Within r2SCAN+rVV10, a shorted thin-film capacitor of wurtzite-structured AlN(0001) with Ti-terminated TiN(111) as top and bottom electrodes (8 cation planes thick, rock-salt TiN strained to fit the film, abrupt single-domain model, with 1/3 N added for each outermost cation at its top interface, polarized toward the top interface, at the interface that the polarization points away from) (remark: not checked against measurements) is found to have a distance from the film's outermost cations to the electrode's first plane of 2.62 Å, a buckling of the electrode's first plane of 0.00 Å, a Bader charge of the nearer half of the electrode of 5.43 e/nm², a mean Bader charge of the film's outermost N of -2.27 e and a greatest height of the film's N beyond its outermost cations of 0.59 Å.

Within r2SCAN+rVV10, a shorted capacitor of wurtzite Al0.86B0.14N (0001) between Si-ended NiSi2(111) electrodes (8 cation planes thick, ordered alloy with zigzag chains of the rarer cation, fluorite-type NiSi2 strained to fit the film, abrupt single-domain model, at the interface that the polarization points toward) (remark: not checked against measurements; the electrode is strained by up to 5.8%; an electrode reconstructed) is found to have a distance from the film's outermost cations to the electrode's first plane of 2.31 Å, a buckling of the electrode's first plane of 0.10 Å, a Bader charge of the nearer half of the electrode of -5.08 e/nm², a mean Bader charge of the film's outermost N of -2.37 e and a greatest height of the film's N beyond its outermost cations of -0.48 Å.